Computed values

crystal  space group  system  theory  remark  result
atomic Cl adlayer on Si-terminated HfSi(210) (b < c < a)  -  surface cell area 1.07 nm²  rev-vdW-DF2  not checked against measurements  E_f per adsorbate at 0.9 nm⁻² (average, referenced to Cl2(g)) -2.62 eV; E_f per adsorbate at 3.7 nm⁻² (average, referenced to Cl2(g)) -2.55 eV; E_f per adsorbate at 5.6 nm⁻² (average, referenced to Cl2(g)) -2.39 eV; E_f per adsorbate at 7.5 nm⁻² (average, referenced to Cl2(g)) -2.28 eV
cubic Ir  Fm-3m, no. 225  freestanding 0.22 nm (111) film, number of atomic layers N = 1  RPBE on rescaled r2SCAN geometries  this method missed its lab check on elements' work functions; the relaxation wasn't fully converged  work function Φ 5.86 eV
InGaZnO4 in the amorphous state  -  O atom (bonded to 1 Ga and 3 Zn; 3.22 Å from the defect) at interstitial H (charge +1; as a hydroxyl; nearest metals Ga at 2.3 Å, Zn at 2.4 Å, Zn at 2.6 Å, In at 2.8 Å and In at 2.8 Å)  DFT (r2SCAN)  such values missed their lab check; a learned potential made the glass; includes a lasting rearrangement of the glass  C_Q (e²qQ/h) of ¹⁷O -3.85 MHz; EFG asymmetry parameter η 0.53
bare bixbyite In2O3(111)  -  etch step CF4(g) → CF3 (on 1 O) + F (on 2 In) (CF4 breaking its C-F bond), 1.78 nm² cell  transition-state theory on RPBE//r2SCAN+rVV10  not checked against measurements  log10 of the forward rate per vacant site (s⁻¹) from the gas at a reactant partial pressure of 1 Torr and 25 °C -37.2; log10 of the forward rate per vacant site (s⁻¹) from the gas at a reactant partial pressure of 1 Torr and 250 °C -20.2; log10 of the forward rate per vacant site (s⁻¹) from the gas at a reactant partial pressure of 1 Torr and 600 °C -11.0
bare Ru(0001) surface  -  reaction BuPO3H2 → C4H10O3P* + H* (by C-H scission; BuPO3H2 = butylphosphonic acid), 1.01 nm² supercell  r2SCAN+rVV10  not checked against measurements  energy change from isolated reactants to adsorbed products, surface annealed -2.25 eV
reaction Al(CH3CH(CH2)CH3)3* → Al(CH3CH(CH2)CH3)2* + CH3CH(CH2)CH3* on Al-terminated θ-CuAl2(001) precovered with 2.7 CH3CH(CH2)CH3 per nm²  -  surface cell area 1.83 nm²  harmonic transition-state theory on RPBE//rev-vdW-DF2  the layer rearranges into a higher form than its reference, and a lower one may exist; it may split as it lands; the search may have missed a lower arrangement of the layer; no saddle, as the path falls straight to the products; may be too fast, as any rise to the separated fragments isn't counted; the reactant is unbound in this method, so this means little  log10(kf/s⁻¹) at 200 °C 9.6; log10(kf/s⁻¹) at 300 °C 10.2; log10(kf/s⁻¹) at 400 °C 10.6
the reaction CHCHCHCH* + O* → CHCHCHC* + OH* on Mo(110)  -  -  r2SCAN+rVV10//rev-vdW-DF2  not checked against measurements  reaction energy with each species adsorbed separately 0.75 eV
gas-phase reaction ZnH(CF3) → Zn + CHF3  -  -  CCSD(T)//PBE0-D3(BJ)  not checked against measurements  enthalpy of activation at 298 K (one step) 314.0 kJ mol⁻¹